Formula & Symmetry & System & Functional & Remark & Result \\
\hline
Si-I & - & point defect $\mathrm{Ca_{i}}$, spin state with total moment 1 μB for defect charge +1 and 2 μB for defect charge 0 & HSE06 & the spin is unsure; depends on the cell's size; such values missed their lab check & free-to-bound emission linewidth at 0 K (hole capture in charge state 0) 0.05 eV \\
monoclinic HfO$_{2}$ & - & $\mathrm{F_{i}}$–$\mathrm{H_{i}}$ pair, spin state with total moment 0 μB for defect charge 0 and 1 μB for defect charge -1 & HISS & one charge is never the lowest (negative U); the host also self-traps holes; such values missed their lab check & free-to-bound emission linewidth at 0 K (hole capture in charge state -1) 0.55 eV \\
beta-Si3N4 & P63/m & Ir on Si's site, net spin 0 μB at charge +1 and 1 μB at charge 0 & HSE06 & such values missed their lab check & emission linewidth at 0 K for electron capture by the +1 charge state 0.52 eV; free-to-bound emission linewidth at 0 K (hole capture in charge state 0) 0.50 eV \\